Calculated properties

AgTa3 (Pm-3n) was studied in EAM (force field), where its V/N equals 18.7 Å^3/atom.

Within PET-OMat-S (machine-learned potential), WHfCrN3 (P3m1) is found to have a V/N of 10.3 Å^3/atom.